Q: What does r2SCAN meta-GGA give for the (110) CrZn4 surface (space group #87) (12.6-Å-thick slab)?
A: The mean NN distance is 2.602 Å, the height difference between the highest and lowest nuclei in the film is 11.41 Å and the shortest interatomic distance d_min is 2.567 Å.

Task: estimate the PET-OMAD-S (machine-learned potential) result for the (010) CdZnSeTe surface (space group #9) (4.3-Å-thick slab).
Answer: E_surf 0.3 J/m^2

Task: estimate the GAM result for a neutral Cl interstitial in Sc7CoCl12 (space group #148) (40-atom host supercell).
Answer: total spin moment per cell 1 Bohr magnetons and largest local spin magnetic moment μ_spin 0.233 Bohr magnetons

Q: What does DFT-LDA give for the (110) surface of RbAlS2 (space group Ama2) (13.1 Å film)?
A: The electron affinity (EA) is 3.0 eV.

Task: estimate the r2SCAN meta-GGA result for N replacing O (next to 2 In and 1 Ir) in IrInO4 (space group #14) (1/16 substitution).
Answer: cell length a 5.695 Å, b 4.727 Å, unit cell dimension c 5.525 Å, mean distance between the dopant and its 3 nearest neighbours 2.064 Å and volume change per atom 0.260 %

Task: estimate the r2SCAN meta-GGA result for the (110) Ti5Zn4Al surface (space group #123) (7.9-Å-thick slab) (remark: doubtful).
Answer: magnetization M 0.6 μB per atom

Task: estimate the PET-OMAD-S (machine-learned potential) result for Ca2PN3 (space group Cmce).
Answer: ΔHf -1.3 eV atom⁻¹

Q: What does r2SCAN meta-GGA give for the (110) Rh5Zn4Si surface (space group #123) (6.2-Å-thick slab)?
A: The mean NN distance is 2.509 Å, the height difference between the highest and lowest nuclei in the film is 4.341 Å and the shortest interatomic distance d_min is 2.399 Å.